Calculated properties

[r2SCAN] TaNb5Sn2 (P4/mmm): magnetic moment = 0.00 μB/atom
[r²SCAN+rVV10] (NO2)SbF6 (Cmmm): magnetic moment = 0.00 μB/atom
[r²SCAN+rVV10] Ba5Bi6 (No. 43): magnetic moment = 0.00 μB/atom
[r²SCAN+rVV10] CuGaGe2P4 (No. 111): magnetic moment = 0.00 μB/atom